{"compound": "CrTiO4", "space_group": "I41md, tetragonal", "system": "bands: r2scan", "method": "constrained RPA (on r2SCAN's bands without spin)", "partially screened Coulomb interaction U of the frontier d bands (cRPA) [eV]": 2.4, "intra-atomic exchange parameter J_cRPA for the frontier d states [eV]": 0.39, "cRPA U/W ratio of the frontier d bands": 1.76, "ratio (cost of electron transfer between two ions)/(orbital broadening by hopping)": 1.04}